First-principles data

When BaGe2 (P6/mmm) is calculated with rev-vdW-DF2, the formation energy is -0.53 eV/atom.